| Crystal | Space group | Case | Method | Remark | Result |
|---|---|---|---|---|---|
| reaction Co(acac)* → Co(CH3C(O)CC(CH3)O)* + H* on Co/Si-terminated CoSi2(110) | - | acac: acetylacetonate | RPBE//rev-vdW-DF2 | the surface itself rearranges; DFT didn't follow the whole path | activation barrier from the adsorbed reactant 0.53 eV |
| theta-Al2O3 | C2/m | N on O's site next to a vacancy of Al, charge +1, spin 1/2, on the Al site with 4 O at a mean 1.77 Å and the O site with 3 Al at a mean 1.83 Å, about C1 symmetry | HSE06 | - | net spin on all the Al atoms 0.03 electrons; net spin on all the N atoms 0.73 electrons; net spin on all the O atoms 0.24 electrons |
| a-In-Ga-O (cation ratio In:Ga = 1:5) | - | O atom (bonded to 1 In and 2 Ga; 1.65 Å from the defect) at an O vacancy (charge +2; the missing O was bonded to 3 Ga; nearest metals Ga at 1.6 Å, Ga at 2.0 Å, Ga at 2.1 Å, In at 2.9 Å and Ga at 3.6 Å) | LAK on r2SCAN geometries | such values missed their lab check; a learned potential made the glass | quadrupole coupling C_Q of ¹⁷O 5.23 MHz |
| exchange reaction VCl4(g) + BH3(g) → VHCl3(g) + BH2Cl(g) | - | - | r2SCAN-D4//ωB97X-D3(BJ) | not checked against measurements | reaction enthalpy at 298 K 46.2 kJ/mol |
| (0001) LaF3 | - | ligand transfer F* + AlCl(CH3)2 → CH3* + AlFCl(CH3), which hands CH3 to a top La atom (originally bonded to 9 F; already with 1 CH3 in place of as many F), simulation cell with a 1.33 nm² cross-section parallel to the surface | RPBE//r2SCAN+rVV10 | r2SCAN+rVV10 missed its lab check on barriers; a higher saddle may lie on the way; a lower path may exist; the ligand ends on another atom | overall barrier (largest rise from any state to a later one, desorption included) 2.14 eV |
| 4H-SiC | P63mc | Cl on C's site, 4H polytype, charge +1, Cs symmetry | HSE06 at r2SCAN's lattice | the ground state's spin is unsure | mean distance from Cl to 3 Si neighbours (for the defect's Cl, 96-site cell, one k-point) 2.265 Å |
| P-4m2 phase of GaAlAs2 with sulfur substituted for 3.12% of its arsenic atoms (6.8×10²⁰ dopants per cm³) | - | ordered-alloy model without spin-orbit coupling, periodic arrangement of neutral dopant atoms, undoped bulk r2SCAN cell dimensions | HSE06 on r2SCAN geometries | not checked against measurements | energy of the conduction valley at Γ relative to the band edge (undoped host) 0.051 eV; change on doping in the energy of the conduction valley at Γ relative to the band edge -0.035 eV; energy of the conduction valley at 0.94 of the way from Γ to M relative to the band edge (undoped host) 0.254 eV; change on doping in the energy of the conduction valley at 0.94 of the way from Γ to M relative to the band edge 0.046 eV |
| (111) face of TiN with NH filling all positions of the missing next nitrogen layer | - | N atom (in C7H13N2Ti; bonded to 2 H and Ti; accepting an H bond from N, donating an H bond to N) of the adsorbed product of the step N-Ti(C5H5)(NMe2)2* + NH3 → N-Ti(C5H5)(NH2)(NMe2)* + HNMe2 (earlier: TiCp(NMe2)3 binds at N-H and loses NMe2 as HNMe2), surface coverage 1.08 nm⁻² | RPBE ΔSCF on r2SCAN+rVV10 geometries | its lab check passed, but had no case like this; an idealized termination; the product may have lower forms; the hole is probably overscreened in this small cell | core-level N 1s binding energy (from the Fermi level, calibrated to one measured line) 398.10 eV; core-level N 1s binding-energy shift (relative to the substrate's own line) 0.88 eV |
| reaction Rh(acac)(cod)* → Rh(CH3C(O)CHC(CH2)O)(cod)* + H* on Rh(211) precovered with 1.1 acac per nm² | - | 1.78 nm² cell, acac: acetylacetonate, cod: 1,5-cyclooctadiene | harmonic transition-state theory on optB88-vdW//rev-vdW-DF2 | the same calculation in rev-vdW-DF2 missed its lab check on clean surfaces' barriers; may be too fast, as any rise to the separated fragments isn't counted | log10 of the forward rate constant in s⁻¹ (200 °C) 8.6; log10 of the forward rate constant in s⁻¹ (300 °C) 9.3; log10 of the forward rate constant in s⁻¹ (400 °C) 9.8; log10 of the reaction probability per collision from the gas (300 °C, if the layer doesn't block it) 0.0 |
| amorphous InGaZnO_x (In/Ga/Zn molar ratio 1/4/1) | - | O atom (bonded to 2 Ga and 1 Zn; to 2 Ga and 2 Zn without the defect; 3.10 Å from the defect) at an O vacancy (charge 0; the missing O was bonded to 1 In, 1 Ga and 1 Zn; nearest metals In at 2.3 Å, Zn at 2.3 Å, Ga at 2.6 Å, Ga at 2.6 Å and Zn at 3.2 Å) | HSE06 on r2SCAN geometries | such values missed their lab check; a learned potential made the glass; it may ionize in a larger cell; includes a lasting rearrangement of the glass | quadrupole coupling C_Q of ¹⁷O 6.05 MHz |
| gaseous C2F5 | - | name: pentafluoroethyl radical | G0W0@ωB97X-D3(BJ)//ωB97X-D3(BJ) | not checked against measurements | binding energy of occupied level 1 (counted from the highest, with levels of like energy grouped) 10.9 eV; binding energy of occupied level 2 (counted from the highest, with levels of like energy grouped) 15.0 eV; binding energy of occupied level 3 (counted from the highest, with levels of like energy grouped) 15.4 eV; binding energy of occupied level 4 (counted from the highest, with levels of like energy grouped) 16.0 eV; binding energy of occupied level 5 (counted from the highest, with levels of like energy grouped) 16.5 eV; binding energy of occupied level 6 (counted from the highest, with levels of like energy grouped) 17.0 eV |
| rhombohedral LiNbO3 | R3c, No. 161 | Cu substitutional on Nb (Cu_Nb) | HSE06 | a further charge may be stable; this method missed its lab check | highest stable charge 3 e; lowest stable charge -4 e |
| amorphous InGaZnO_x (In/Ga/Zn molar ratio 1/2/1) | - | O atom (bonded to 1 In, 1 Ga and 2 Zn; 3.78 Å from the defect) at an O vacancy with one H 3.3 Å away (charge -1; as H on metal; the missing O was bonded to 2 Ga and 1 Zn; the metals nearest to the vacant site are In at 1.5 Å, Ga at 1.8 Å, Zn at 2.1 Å, In at 3.2 Å and Ga at 3.3 Å) | HSE06 on r2SCAN geometries | such values missed their lab check; a learned potential made the glass; metals trap two of the electrons, and in HSE06 such forms are almost never as stable as charge +1; the sign means little, as η is near 1 | quadrupole coupling C_Q of ¹⁷O -2.40 MHz |
| tetragonal tantalum arsenide TaAs | I4_1md, No. 109 | unsupported (001) film with a thickness of 1.17 nm, made, thickness: 8 atomic layers, termination: asymmetric (Ta on top), top-side adsorbate: ordered H at 8.4 atoms/nm², temperature: 300 K, transport axis: in-plane <100> with the lower conductance | PBEsol on rescaled r2SCAN geometries | not checked against measurements | ballistic conductance per width 4.66 G₀/nm; ballistic conductance per cross-sectional area 0.310 ×10¹⁵ S/m²; ratio to the bulk's ballistic conductance per area 7.64; ratio to the bulk's conductivity (at the same constant relaxation time) 4.12 |
| atomic H adsorbed on Mo(110) precovered with 1.7 PhMe per nm² | - | 1.75 nm² of surface per periodic cell | optB88-vdW//rev-vdW-DF2 | the same calculation in rev-vdW-DF2 missed its lab check on clean surfaces; the search may have missed a lower arrangement of the layer; the clean surface's cell may differ in width | change in adsorption energy from the clean surface (positive if weaker) -0.01 eV |
| interstitial hydrogen in amorphous indium tin oxide (In:Sn = 5:1) | - | 155-atom supercell, sample 1 | DD-PBE0 | a learned potential made the glass; the activation energy is too high, to judge by measurements on In-Ga-Zn oxides | long-range migration barrier from the deepest site (charge +1) 1.39 eV |
| a free-standing (011) film of 8 cation layers cut from polar orthorhombic (Pca21) Hf0.5Zr0.5O2 | - | polar axis c, Hf and Zr in alternate planes, with 1 × (O replaced by NH) on each face per 37 Å² cell | one-shot HSE06 on r2SCAN+rVV10 orbitals and geometries | not checked against measurements; it may have no barrier to the lower form; sensitive to the arrangement of H; only metastable; the k-mesh can miss a band edge | ionisation energy (polarization's positive face) 5.74 eV; ionisation energy (polarization's negative face) 6.87 eV; electron affinity (polarization's positive face) 1.47 eV; electron affinity (polarization's negative face) 2.60 eV; computed band gap (counting any surface states) 4.27 eV |
| the reaction SiHCH3* → SiCH3* + H* on Ni/Si-terminated NiSi(010) (axes b < a < c) | - | - | RPBE//rev-vdW-DF2 | not checked against measurements | reaction energy (each species adsorbed separately) -0.17 eV |
| diamond-cubic Ge | Fd-3m | Bi on Ge's site next to C on Ge's site, net spin 0 μB at charge +1 and 1 μB at charge 0 | HSE06 | from an extrapolated curve; such values missed their lab check | relaxation energy (charge 0, from the geometry of charge +1) 0.17 eV; Huang Rhys factor (charge 0, from the geometry of charge +1) 14 |
| the aqueous cleavage of the Ge-Ge bond of Ge(OH)F2-GeH3 (a cluster model of germanium) by OH⁻ | - | 3 further explicit waters, etchant at 1 mol/L, associative path | PBE0-D3(BJ)/SMD//B3LYP-D4 | this method missed its lab check | Gibbs energy of the product complex relative to the separated reactants (25 °C) -43.3 kJ/mol |
| initially bare Al(100), then modified (added O: 0.8 per nm²) | - | recoil ejection of O from the surface, kick along the outward normal to the O atom, which has 3 O-Al bonds to the surface and is outermost, 1.27 nm² cell at 0 K, one trajectory after a recoil of 9.129 eV | r2SCAN molecular dynamics | - | rise of the O (at 5.24 fs) 0.54 Å; rise of the O (at 11.12 fs) 1.07 Å; rise of the O (at 17.1 fs) 1.51 Å; rise of the O (at 26.12 fs) 2.04 Å; rise of the O (at 36.97 fs) 2.56 Å; rise of the O (at 47.34 fs) 3.00 Å |
| pristine m-HfO2(-111) surface | - | band of the antisymmetric N-C stretch of CH3 bonded to N (mixed with the rock of CH3 bonded to N; one mode per cell) at the reacting site after the step SiMe3(NMe2) → SiMe3* + NMe2*, cell covering 1.3 square nanometres | r2SCAN+rVV10 | not checked against measurements; the product may have lower forms | infrared intensity (per cell, field normal to the surface) 1.4 km/mol |
| hydroxylated monoclinic ZrO2(-111) with 4.5 bridging OH per nm² | - | ordered monolayer of the silanetriol C10H7F17O3Si (O-H* + R-Si(OH)3 → O-Si(OH)2R* + H2O, R = 1H,1H,2H,2H-perfluorodecyl), molecular coverage 2.25 nm⁻², 1 per periodic cell | BEEF-vdW on rev-vdW-DF2 geometries | not checked against measurements; the silanes aren't cross-linked; protons moved, so the layer isn't quite the equation's product; includes a rearrangement of the surface | reaction energy per molecule (from the uncoated surface and the gas, negative if favourable) -1.97 eV |
| HCN on Al/Ir-terminated IrAl(110) with 15.6 preadsorbed Al atoms/nm² | - | 1.02 nm² of surface per periodic cell | optB88-vdW//rev-vdW-DF2 | the same calculation in rev-vdW-DF2 missed its lab check on clean surfaces | adsorption energy (negative if bound) -1.82 eV; change in adsorption energy from the clean surface (positive if weaker) -0.74 eV |
| HfO2 (tetragonal, P42/nmc) with 1.56% of the anions replaced by Se | - | Hf32O63Se cell at its equilibrium lattice parameters | r2SCAN+rVV10 | this method missed its lab check; the tetragonal cell is distorted, and is tetragonal only on average; the cell is held, and may deform if free | mean static permittivity (at fixed strain) 37.2; lowest principal static permittivity (at fixed strain) 17.4; middle principal static permittivity (at fixed strain) 38.5; highest principal static permittivity (at fixed strain) 55.7 |
| orthorhombic Pmc2₁ MgZnO2 with Ce at 1.3×10²¹ cm⁻³ on 6.25% of Zn sites | - | ordered-alloy model without spin-orbit coupling, periodic arrangement of neutral dopant atoms, undoped bulk r2SCAN cell dimensions | TASK on r2SCAN geometries | not checked against measurements | mean energy of the second-lowest majority-spin Ce f level in the conduction band (above the valence band edge) 4.81 eV; bottom of the second-lowest majority-spin Ce f level in the conduction band (above the valence band edge) 4.62 eV; top of the second-lowest majority-spin Ce f level in the conduction band (above the valence band edge) 4.84 eV; filling of the second-lowest majority-spin Ce f level in the conduction band 3.0 %; share on Ce of the second-lowest majority-spin Ce f level in the conduction band 76 % |
| diamond (C) | - | substitutional Rh atom (Rh_C), charge 0, spin 1/2, about C3v symmetry, nucleus: C with 3 C at 1.48 to 1.52 Å and 1 Rh at 1.83 Å, 3.09 Å from the atom with the most spin, mean of 3 alike | HSE06 | - | isotropic ¹³C hyperfine coupling a -0.07 MHz; axial ¹³C hyperfine coupling b (A∥ = a + 2b) 2.87 MHz; net spin on the atom (in its Voronoi cell) 0.029 electrons; net p spin on the atom (in its PAW sphere) 0.009 electrons |
| thermal (plasma-free) ALD of Co on Co(0001), Co(CH2CHCH2)(CO)3 + HCOOH chemistry | - | doses: 10 Pa for 2 s then 100 Pa for 10 s, with 5 s purges | a mean-field microkinetic model on r2SCAN+rVV10//rev-vdW-DF2 (worse than guessing on published processes) | this model missed its lab check; the model has no sink for the precursor's carbon, so any that stays limits growth; saturation is unsure, as dense layers rebuild the surface; unlimited, CVD-like growth from an endless supply of gas, with solid C favoured | net Co growth per cycle (200 °C) 0.31 atoms/nm² |
| alpha-cristobalite SiO2 (101) surface carrying 4.9 × 10¹⁴ single silanols/cm² | - | band of the torsion of OH bonded to Si (mixed with the Mo-C stretch of C bonded to Mo and O; one mode per cell) at the reacting site after the step Mo(CO)6 → Mo(CO)5* + CO, cell covering 1.6 square nanometres | r2SCAN+rVV10 | such values missed their lab check in r2SCAN+rVV10; the product may have lower forms; less sure, as it couples to atoms that were held | harmonic wavenumber 452 cm-1 |
| amorphous In-Zn oxide (In:Zn = 5:1) | - | In atom (bonded to 6 O; 3.92 Å from the defect) at an O vacancy with one H 3.7 Å away (charge -1; as H on metal; the missing O was bonded to 3 In; the metals nearest to the vacant site are In at 1.9 Å, In at 2.0 Å, In at 2.4 Å, In at 2.7 Å and Zn at 4.0 Å) | HSE06 on r2SCAN geometries | such values missed their lab check, which had only other elements; a learned potential made the glass; the structure isn't a minimum in HSE06; it may ionize in a larger cell; metals trap two of the electrons, and in HSE06 such forms are almost never as stable as charge +1 | quadrupole coupling C_Q of ¹¹⁵In 147 MHz |
| β-Si3N4(0001) with 6.0 NH2 and 6.0 NH per nm² | - | etch step (*N)2(*NH)GeF + HCl(g) → (*N)2GeClF···*NH2 (HCl adding across the Ge-N back bond (to *NH); Ge in place of the reacting Si atom), 1.50 nm² cell | RPBE//r2SCAN+rVV10 | r2SCAN+rVV10 missed its lab check on barriers; a higher saddle may lie on the way; a proton is already shared or passed in the adsorbed state | activation barrier (from the adsorbed state) 1.25 eV |
| C_2O≡Si• near the interface of SiO2 on 3C-SiC(001) | - | 0.8 Å into the 3C-SiC from interface 1, total charge 0, reaction: Si• + H2 → Si-H + H | r2SCAN+rVV10 + transition-state theory with a kT/h prefactor | one path at one site in one model; the reactants have a lower arrangement; the same calculation in HSE06 missed its lab check | log10 of the zero-point-corrected forward rate per second (at 125 °C) 5.7; log10 of the zero-point-corrected forward rate per second (at 400 °C) 8.9 |